Calculated properties

formula, space group, case, method, remark, result
Pb7S2Se2Te3, P-1, "(100) surface, 8.9 Å film", HISS+SOC, -, IP 5.0 eV
Mo3W2S2Se8, -, "Al replacing Mo (site 3 of 3) in a sheet, 1/6 substitution", r2SCAN meta-GGA, -, conduction band minimum below the vacuum level 5.3 eV
Ge3S2I2, C2/m, -, HSE06 hybrid DFT, -, computed minimum direct energy gap 1.379 eV; reciprocal of the direction-averaged inverse hole effective mass 0.177 m_e
Zn3AgBa2Sb4, C222, "Sn replacing Sb (site 1 of 3), 1/12 substitution", r2SCAN meta-GGA, -, a 7.092 Å; lattice constant b 7.109 Å; cell length c 10.57 Å; average distance from the impurity site to the 4 nearest atoms 2.777 Å; relative change in volume per atom -0.150 %
PdZr2Si2, P4/mbm, "neutral antisite Pd on the Zr sublattice, 40-atom supercell, referenced to the pure elements", PET-MAD-S 1.6 (machine-learned potential), -, defect formation energy 1.6 eV
Nb2TiZrN4, P3m1, -, PET-OMat-S (machine-learned potential), -, E_form -1.4 eV/atom
SnCuCoSc, F-43m, -, r2SCAN+rVV10, -, DOS near EF (about ±0.4 eV) 0.694 states/eV per atom
GaLiSi (110), F-43m, film 22.6 angstroms in thickness, r2SCAN meta-GGA, -, ⟨dNN⟩ 2.497 Å; slab thickness d between the centres of the outermost atoms 20.97 Å; minimum atomic pair distance r_min 2.418 Å
NpAsS, P4/nmm, -, HSE06 hybrid DFT, -, total magnetic moment per atom 1.3 μB per atom
AlRuLa2O6 (11-20), R-3, film 8.3 angstroms in thickness, r2SCAN meta-GGA, -, ⟨dNN⟩ 1.981 Å; slab thickness d between the centres of the outermost atoms 7.720 Å; minimum atomic pair distance r_min 1.793 Å
InSiTe3, P-31m, "Bi replacing Si, 1/6 substitution", r2SCAN+D3(BJ), -, substitutional energy 1.3 eV
BiZn2Y5, I4/mcm, "neutral missing Y atom (12-fold site), supercell of 32 atoms", HSE06 hybrid DFT, -, DOS near EF (about ±0.4 eV) 0.581 states/eV per atom
GaSI, Pmn2_1, "neutral missing I atom, supercell of 36 atoms", r2SCAN+D3(BJ), -, average nearest-neighbor outward relaxation at the defect site -0.910 Å; greatest distance moved by any host atom 0.911 Å
Ag2Cu3F8, C2/m, -, optPBE-vdW, -, maximum spin magnetic moment on a single atom 0.696 Bohr magnetons
AuCo2Sc5, Fmmm, "neutral missing Co atom (site 2 of 2), supercell of 32 atoms", GGA-PBEsol, -, DOS near EF (about ±0.4 eV) 1.099 states/eV per atom
La2BiO2, I4/mmm, "Pd substituting for Bi, 1 in 5", GGA-PBEsol, -, DOS near EF (about ±0.4 eV) 0.196 states/eV per atom
MoNb8 (100), I4/mmm, film 9.8 angstroms in thickness, HSE06 hybrid DFT, -, DOS near EF (about ±0.2 eV) 0.831 states/eV per atom
Mg2Ga, P63/mmc, "(0001) surface, 7.2 Å film", vdW-DF2, doubtful, DOS near EF (about ±0.2 eV) 0.584 states/eV per atom
Pd3S2, R32, "(10-11) surface, 4.4 Å film", r2SCAN meta-GGA, -, DOS near EF (about ±0.2 eV) 0.460 states/eV per atom
wolframite-type magnesium molybdate, P2/c, "Hf replacing Mo, 1/4 substitution", r2SCAN meta-GGA, doubtful, substitutional energy 0.5 eV
SnGa5P2As2Sb2, Cm, middle dopant–dopant configuration, OFR2, -, computed E_LUMO − E_HOMO 0.000 eV
MnP-type RhSb (001), -, film 6.3 angstroms in thickness, r2SCAN meta-GGA, -, ⟨dNN⟩ 2.608 Å; slab thickness d between the centres of the outermost atoms 5.249 Å; minimum atomic pair distance r_min 2.578 Å
Pd2PtRu3Si3, Pm, "neutral missing Ru atom (next to 3 Pd, 2 Pt, 3 Ru and 5 Si), supercell of 36 atoms", r2SCAN+rVV10, -, DOS near EF (about ±0.4 eV) 0.602 states/eV per atom
Ba4Ni, Fdd2, "neutral H interstitial, 30-atom cell, Ni-rich", HSE06 hybrid DFT, doubtful: it includes the strain energy of another functional's geometry, defect formation energy -0.6 eV